trigonal Ni2Al3 (#164), fluorine interstitial defect, energetically preferred site: F bonded to 2 Al, host Ni pushed off lattice sites, relative to gaseous F2 by PBEsol on rescaled r²SCAN geometries (remark: not checked against measurements) => solution energy (without zero-point energy) -2.39 eV, solution energy (with zero-point energy from r2SCAN) -2.37 eV
cubic VC (#225), boron interstitial defect, energetically preferred site, surrounded by 4 C and 4 V, B chemical potential from rhombohedral α-B by RPBE on rescaled r²SCAN geometries (remark: not checked against measurements; run without spin, though r2SCAN would give the crystal moments) => solution energy (without zero-point energy) 1.57 eV
cubic AuAl2 (#225), gold-site lanthanum, rich limits from the elemental reference phases or the onset of spontaneous vacancy formation, neglecting secondary compound phases by r2SCAN (remark: not checked against measurements) => solution energy (Au-rich, La from bulk La) 3.73 eV, solution energy (Al-rich, La from bulk La) 2.28 eV
tetragonal Ru2Al3 (#139), aluminum-site silicon, lowest-energy inequivalent site, rich limits bounded by the elemental phases or spontaneous vacancy formation, competing compounds not considered by optB86b-vdW on r²SCAN geometries (remark: not checked against measurements) => solution energy (Ru-rich, Si from bulk Si) -1.32 eV, solution energy (Al-rich, Si from bulk Si) -0.20 eV
amorphous GeO2, one NH3 molecule, at one cell's lowest site, centred 2.54 Å from the nearest atom of the undisturbed glass, closest contact H to O 1.79 Å by rev-vdW-DF2 on r²SCAN+rVV10 geometries (remark: not checked against measurements; a learned potential made the glass) => solution energy (from the free gas, negative if bound) -1.36 eV
extra Sr atom in phosphosilicate glass with one P to eight Si, in the 0 charge state, mean over the most stable site of each cell by DD-PBE0 on r²SCAN geometries (remark: not checked against measurements; the glass is a bond-switching model) => solution energy (against a free Sr atom) -3.51 eV
tetragonal IrO2 (#136), sulfur interstitial defect, ground-state configuration, S kicks out O and occupies its site, 1 O neighbours, host O off lattice sites, μ_S from S2(g) by r²SCAN+rVV10 on rescaled r²SCAN geometries (remark: not checked against measurements) => solution energy (without zero-point energy) 3.50 eV, solution energy (with zero-point energy from r2SCAN) 3.58 eV
cubic PtAl2 (#225), platinum-site niobium by RPBE on r²SCAN geometries (remark: not checked against measurements) => solution energy (against bulk Nb and bulk Pt) 4.51 eV